DFT results

crystal	space group	method	result
orthorhombic Y2PdAgGa4	Amm2	r2SCAN meta-GGA	interband imaginary permittivity ε″ at 0.5 eV 41; interband imaginary permittivity ε″ at 0.75 eV 38; interband imaginary permittivity ε″ at 1 eV 41; interband imaginary permittivity ε″ at 1.25 eV 28; interband imaginary permittivity ε″ at 1.5 eV 27; interband imaginary permittivity ε″ at 2 eV 19
tetragonal TaV2PtN	P4/mmm	r2SCAN meta-GGA	mean Ta Bader volume 12.8 Å³; mean V Bader volume 9.9 Å³; mean Pt Bader volume 23.9 Å³; mean N Bader volume 9.6 Å³
omega-Zr	P6/mmm	r2SCAN meta-GGA	elastic modulus c11 167 GPa; elastic modulus c12 70.7 GPa; elastic modulus c13 48.0 GPa; elastic modulus c33 210 GPa; elastic modulus c44 39.9 GPa
monoclinic Na4Pd3IrO8	C2/m	r2SCAN meta-GGA	local magnetic moment on Ir 0.44 μB